Ca2BrCl7 [#1] | HSE (remark: doubtful: it includes the strain energy of another functional's geometry) | formation energy referenced to the P-1 phases of CaCl4 and CaBr4: 20.76 meV atom⁻¹